Crystal	Symmetry	Functional	Result
Ti3GeO8	Amm2, #38	DD-r²SCANH with spin-orbit coupling	computed band gap 3.5 eV
Zr3Ca2O8	C2/m, #12	r²SCAN, of the electrons alone, at long wavelengths	double refraction 0.212; refractive index n 1.931